Simulation summary

Compound  Symmetry  Case  Method  Energy of formation [eV]
tantalum vanadium carbide (Ta2VC3)  I4/mmm, no. 139  neutral vacancy on the C sublattice (next to 2 Ta and 4 V), supercell size: 30 atoms, reference: pure elements  PET-OMAD-S (machine-learned potential)  -0.19